DFT results

Rb₂H₂S (C2/c, monoclinic)
functional: DFT (PBEsol)
elastic Debye temperature: 189.6 K

Au₂Ni₄MnMgN₂ (I4/mmm, tetragonal)
functional: HSE12s
remark: not the ground state; doubtful
elastic Debye temperature: 359.4 K

GaAgCl₃Br (P1, triclinic)
functional: HISS
elastic Debye temperature: 82.65 K

GaRb₄Br₅ (I4, tetragonal)
functional: DFT (PBEsol)
elastic Debye temperature: 135.0 K

InCuPt₂ (I4/mmm, tetragonal)
functional: DFT (PBEsol)
elastic Debye temperature: 271.2 K

Hg₃STeSe (Cc, monoclinic)
functional: BEEF-vdW
elastic Debye temperature: 132.5 K

AlZn₂AuTe₄ (I4̄2m, tetragonal)
functional: HISS
elastic Debye temperature: 218.7 K

AgYNa₂IBr₅ (P1, triclinic)
functional: hybrid DFT (HSE06)
elastic Debye temperature: 114.9 K

LaLu5WO12 (P1)
functional: DFT (PBEsol)
elastic Debye temperature: 368.2 K

V₂Zr₂CN₃ (Pm, monoclinic)
functional: DFT (PBEsol)
elastic Debye temperature: 752.0 K

W₂TiTa (Fm3̄m, cubic)
functional: DFT (PBEsol)
elastic Debye temperature: 282.6 K

NbLuYAsO₈ (I4̄m2, tetragonal)
functional: DFT (PBEsol)
elastic Debye temperature: 412.1 K

HgMg₃S₂Se₂ (Pmm2, orthorhombic)
functional: DFT (PBEsol)
elastic Debye temperature: 224.5 K

Cu₂LiSbS₄ (I4̄2m, tetragonal)
functional: SevenNet-l3i5 (machine-learned potential)
elastic Debye temperature: 252.6 K

ZnGa2O4 (Imma)
functional: DFT (PBEsol)
elastic Debye temperature: 551.3 K

AlGa₂NSb₂ (Imm2, orthorhombic)
functional: DFT (PBEsol)
elastic Debye temperature: 307.9 K